DFT results

Q: What does r2SCAN+rVV10 give for an unsupported (210) nanosheet comprising 3 cationic layers of antipolar Pbca-HfO₂ (Miller indices referred to a 10.0 × 5.2 × 5.0 Å cell, clean surface) (remark: not checked against measurements; it may have no barrier to the lower form; only metastable)?
A: The layer-resolved ECoN, cation layer 1 from the higher-E_vac surface is 4.6, the layer-resolved ECoN, cation layer 2 from the higher-E_vac surface is 6.6 and the layer-resolved ECoN, cation layer 3 from the higher-E_vac surface is 5.3.

Task: estimate the r2SCAN+rVV10 result for a t-Hf₀.₅Zr₀.₅O₂ (100) slab in vacuum (P42/nmc, 12 cation layers) (orientation given in the axes of a 3.6 × 3.6 × 5.2 Å cell, Hf planes alternating with Zr planes, both faces clean) (remark: not checked against measurements; it may have no barrier to the lower form; only metastable).
Answer: layer-resolved ECoN, cation layer 1 from the higher-E_vac surface 5.5, layer-resolved ECoN, cation layer 2 from the higher-E_vac surface 6.4, layer-resolved ECoN, cation layer 3 from the higher-E_vac surface 7.0, layer-resolved ECoN, cation layer 4 from the higher-E_vac surface 6.6, layer-resolved ECoN, cation layer 5 from the higher-E_vac surface 6.8 and layer-resolved ECoN, cation layer 6 from the higher-E_vac surface 6.6

Q: What does r2SCAN+rVV10 give for a polar o-phase (Pca21) ZrO₂ (101) film with 8 layers of metal ions and vacuum on both sides (polarization axis c, +1.5% applied biaxial strain, adsorbate-free) (remark: not checked against measurements; it may have no barrier to the lower form; only metastable)?
A: The effective coordination number (ECoN) of cation layer 1 from the positive polar face is 5.0, the effective coordination number (ECoN) of cation layer 2 from the positive polar face is 6.5, the effective coordination number (ECoN) of cation layer 3 from the positive polar face is 6.7, the effective coordination number (ECoN) of cation layer 4 from the positive polar face is 6.4, the effective coordination number (ECoN) of cation layer 5 from the positive polar face is 6.4 and the effective coordination number (ECoN) of cation layer 6 from the positive polar face is 6.2.

Q: What does r2SCAN+rVV10 give for a free-standing (010) film of 8 cation layers cut from brookite (Pbca) TiO2 (indexed on a 9.2 × 5.4 × 5.1 Å cell, bare) (remark: not checked against measurements)?
A: The cation layer 1 effective coordination number (layers numbered from the surface, mean of top and bottom) is 4.5, the cation layer 2 effective coordination number (layers numbered from the surface, mean of top and bottom) is 5.5, the cation layer 3 effective coordination number (layers numbered from the surface, mean of top and bottom) is 5.7 and the cation layer 4 effective coordination number (layers numbered from the surface, mean of top and bottom) is 5.7.